{"compound": "Co3F14", "space_group": "P-3", "method": "r2SCAN meta-GGA", "largest atom-resolved magnetic moment [μB]": 3.12, "magnetisation μ0M [T]": 0.35, "energy of the lowest non-ferromagnetic order relative to the ferromagnetic state [meV per magnetic atom]": -10}